DFT results

r²SCAN run on Cr₄Ta₅ (No. 139) finished: E_form = 0.14 eV atom⁻¹
SevenNet-0 (machine-learned potential) run on AgBaSeF (No. 129) finished: E_form = -2.05 eV atom⁻¹
MACE-MPA-0 (machine-learned potential) run on AgCo₈ (No. 139) finished: E_form = 0.16 eV atom⁻¹
PBEsol run on Cd2GeSe4 (Ama2) (remark: doubtful: it relaxed to a cell whose proportions differ from the given one's by over 8%) finished: E_form = -0.33 eV atom⁻¹
rMS-RPBEl run on Sc₅SiS₄ (No. 87) (remark: doubtful: it includes the strain energy of another functional's geometry) finished: E_form = -1.60 eV atom⁻¹
LDA run on CuLi2IrH6 (P-3m1) finished: E_form = -0.44 eV atom⁻¹
SevenNet-l3i5 (machine-learned potential) run on Zn4S3Se (P3m1) finished: E_form = -0.78 eV atom⁻¹
vdW-DF-C09 run on Pt₃Cu₂IrMo₂ (No. 25) (remark: doubtful: it includes the strain energy of another functional's geometry) finished: E_form = -0.13 eV atom⁻¹
r²SCAN run on BiGaCdTe (No. 160) finished: E_form = -0.27 eV atom⁻¹
r²SCAN run on Sn₂Pb₅Se₇ (No. 71), Immm atomic arrangement with 29% mixed pairs finished: E_form = -0.60 eV atom⁻¹
r²SCAN run on Y2ZnPtO6 (C2/m) finished: E_form = -2.46 eV atom⁻¹
OFR2 run on Sn₂WNbTe₈ (No. 25) (remark: doubtful: it includes the strain energy of another functional's geometry) finished: E_form = -0.08 eV atom⁻¹